Calculated properties

- monoclinic Sn2Au2Sr [P2_1/m, monoclinic]: r²SCAN Au 5d orbital occupancy per atom 9.7, occupied Au 5d band center relative to the Fermi level -5.00 eV, Sn 5s orbital occupancy per atom 1.6, occupied Sn 5s band center relative to the Fermi level -7.37 eV, Sn 5p orbital occupancy per atom 3.1, occupied Sn 5p band center relative to the Fermi level -3.01 eV
- half-Heusler SnPdHf: r²SCAN Hf 5d orbital occupancy per atom 2.9, Hf 5d-band center vs. VBM (occupied states) -2.36 eV, Pd 4d orbital occupancy per atom 9.1, Pd 4d-band center vs. VBM (occupied states) -4.18 eV, Sn 5s orbital occupancy per atom 1.3, Sn 5s-band center vs. VBM (occupied states) -7.81 eV
- monoclinic C10H6F4O4 [P2_1/c, monoclinic]: r2SCAN+rVV10 C 2p orbital occupancy per atom 2.4, C 2p-band center vs. VBM (occupied states) -5.49 eV, H 1s orbital occupancy per atom 0.7, H 1s-band center vs. VBM (occupied states) -4.84 eV, O 2p orbital occupancy per atom 4.3, O 2p-band center vs. VBM (occupied states) -3.64 eV
- orthorhombic AlMg5Sc6 [Cmmm, orthorhombic]: r²SCAN Sc 3d orbital occupancy per atom 2.0, occupied Sc 3d band center relative to the Fermi level -1.01 eV, Al 3p orbital occupancy per atom 3.1, occupied Al 3p band center relative to the Fermi level -1.99 eV
- orthorhombic CdV2O9P2 [Pnma, orthorhombic]: r2SCAN+U Cd 4d orbital occupancy per atom 10, Cd 4d-band center vs. VBM (occupied states) -8.36 eV, V 3d orbital occupancy per atom 3.1, V 3d-band center vs. VBM (occupied states) -2.32 eV, P 3p orbital occupancy per atom 1.0, P 3p-band center vs. VBM (occupied states) -7.12 eV
- tetragonal Pu2HgO2 [I4/mmm, tetragonal]: r²SCAN Hg 5d orbital occupancy per atom 9.9, occupied Hg 5d band center relative to the Fermi level -7.73 eV, Pu 6d orbital occupancy per atom 1.7, occupied Pu 6d band center relative to the Fermi level -4.13 eV, Pu 5f orbital occupancy per atom 5.3, occupied Pu 5f band center relative to the Fermi level -1.08 eV
- monoclinic C3H9Cl3GaOP [Cc, monoclinic]: r2SCAN+rVV10 Cl 3p orbital occupancy per atom 5.4, Cl 3p-band center vs. VBM (occupied states) -0.84 eV
- monoclinic Zn2Au8Mn [C2/m, monoclinic]: r²SCAN Mn 3d orbital occupancy per atom 5.4, occupied Mn 3d band center relative to the Fermi level -3.60 eV, Au 5d orbital occupancy per atom 9.8, occupied Au 5d band center relative to the Fermi level -4.74 eV, Zn 3d orbital occupancy per atom 10, occupied Zn 3d band center relative to the Fermi level -7.78 eV
- monoclinic CdCu2I3Br [Cm, monoclinic]: r2SCAN+rVV10 Cu 3d orbital occupancy per atom 9.9, Cu 3d-band center vs. VBM (occupied states) -1.18 eV, Cd 4d orbital occupancy per atom 10, Cd 4d-band center vs. VBM (occupied states) -9.03 eV, I 5p orbital occupancy per atom 5.5, I 5p-band center vs. VBM (occupied states) -3.20 eV
- hexagonal Ga3PdLa2 [P6_3/mmc, hexagonal]: r²SCAN Ga 4s orbital occupancy per atom 1.1, occupied Ga 4s band center relative to the Fermi level -6.25 eV, Ga 4p orbital occupancy per atom 2.0, occupied Ga 4p band center relative to the Fermi level -2.64 eV
- cubic CoSbS [P2_13, cubic]: r²SCAN Co 3d orbital occupancy per atom 7.9, Co 3d-band center vs. VBM (occupied states) -1.33 eV, Sb 5s orbital occupancy per atom 1.7, Sb 5s-band center vs. VBM (occupied states) -8.94 eV, Sb 5p orbital occupancy per atom 3.1, Sb 5p-band center vs. VBM (occupied states) -3.29 eV
- monoclinic OsPr2NaO6 [P2_1/c, monoclinic]: r²SCAN Pr 5d orbital occupancy per atom 1.2, Pr 5d-band center vs. VBM (occupied states) -3.83 eV, Os 5d orbital occupancy per atom 5.2, Os 5d-band center vs. VBM (occupied states) -4.33 eV, O 2p orbital occupancy per atom 4.9, O 2p-band center vs. VBM (occupied states) -3.35 eV
- tetragonal GaFe7 [I4/mmm, tetragonal]: r²SCAN Fe 3d orbital occupancy per atom 6.8, occupied Fe 3d band center relative to the Fermi level -2.41 eV, Ga 4s orbital occupancy per atom 1.3, occupied Ga 4s band center relative to the Fermi level -7.62 eV, Ga 4p orbital occupancy per atom 2.9, occupied Ga 4p band center relative to the Fermi level -3.83 eV
- orthorhombic SnIrNi14 [Amm2, orthorhombic]: r²SCAN Ni 3d orbital occupancy per atom 8.8, occupied Ni 3d band center relative to the Fermi level -2.21 eV, Ir 5d orbital occupancy per atom 8.2, occupied Ir 5d band center relative to the Fermi level -3.52 eV, Sn 5s orbital occupancy per atom 1.4, occupied Sn 5s band center relative to the Fermi level -9.33 eV
- monoclinic Nb5ScC6 [C2/m, monoclinic]: r²SCAN Sc 3d orbital occupancy per atom 1.9, Nb 4d orbital occupancy per atom 3.8, C 2p orbital occupancy per atom 3.3, occupied C 2p band center relative to the Fermi level -4.08 eV
- orthorhombic TiRb2TeSe2 [Cmcm, orthorhombic]: r2SCAN+rVV10 Rb 4p orbital occupancy per atom 6.0, Rb 4p-band center vs. VBM (occupied states) -11.02 eV, Ti 3d orbital occupancy per atom 2.7, Ti 3d-band center vs. VBM (occupied states) -2.13 eV, Te 5s orbital occupancy per atom 1.8, Te 5s-band center vs. VBM (occupied states) -9.78 eV